Calculated properties

At the r2SCAN+D3(BJ) level, ScClI2 (C2/m) shows a formation energy of -1.97 eV/atom.
According to SCAN+rVV10, Li2BaCaSb2 (P-3m1) has a calculated band gap of 0.64 eV.
According to r2SCAN+D4, CsCl-type KH (Pm-3m) (remark: without LO-TO splitting) has a highest zone-center phonon frequency of 449 cm-1.
At the r²SCAN level, orthorhombic IrAl$_{5}$ (Pmmm) (+1.6% biaxial strain in the (010) plane) (remark: without LO-TO splitting) shows a highest zone-center phonon frequency of 399 cm-1.
According to r²SCAN, hexagonal Nb$_{4}$C$_{2}$SiSn (P-6m2) (on the lattice of Hf4C2SiSn) has a resistivity from phonons at 300 K (in the basal plane) of 32.32 μΩ cm, a resistivity from phonons at 300 K (along c) of 120.0 μΩ cm, an electron-phonon coupling constant λ of 0.799 and an electrons' mean free path at 300 K of 3.612 nm.
At the PBEsol level, monoclinic Mg$_{2}$Ge$_{2}$P$_{3}$As (C2) shows a hole mass (harmonic mean over directions) of 0.241 m_e, a shear modulus (Hill average) of 28.78 GPa, a Young's modulus (Hill average) of 75.28 GPa, a highest zone-centre vibration of the computed cell of 375.8 cm⁻¹, a Poisson's ratio (Hill average) of 0.308 and a longitudinal speed of sound in a polycrystal of 5.581 km/s.
At the PBEsol level, scheelite SrWO4 (I41/a) shows a volume of 14.4 Å³/atom.
According to HSE06, Ni2B (I4/mcm) (-2.4% uniaxial strain along [001]) (remark: without LO-TO splitting) has a highest zone-center phonon frequency of 461 cm-1.